Compound	Space group	Case	Functional	Work function φ [eV]	experimental value
Pt2Ni2H(0001)	No. 166	-	r2SCAN meta-GGA	5.30	-
Ta3Sc2C5(101)	No. 12	-	r2SCAN meta-GGA	3.73	-
TiWRe2	Fm-3m	(110) surface	DFT (PBEsol)	4.87	-
1T-NbTe2	P-3m1	(0001) surface	r2SCAN+rVV10	4.77	-
fcc Fe	Fm-3m	(311) surface	r2SCAN meta-GGA	4.25	Fe (γ, Fm-3m): work function 4.68 eV (flagged relatively uncertain, photoemission)
Fe2ZrSi2(103)	No. 139	-	r2SCAN meta-GGA	4.26	-
FeCoBe2	I4/mmm	(105) surface	r2SCAN meta-GGA	4.15	-
PtTiB(0001)	No. 164	-	r2SCAN meta-GGA	4.28	-
RuIr2Sn7	I4/mmm	(211) surface	r2SCAN meta-GGA	4.33	-
Y2Zn	Pnma	(012) surface	r2SCAN meta-GGA	3.33	-
Al5Co2Zr(114)	No. 139	-	r2SCAN meta-GGA	4.50	-
Pt3RhSb4(10-10)	No. 164	-	r2SCAN meta-GGA	4.64	-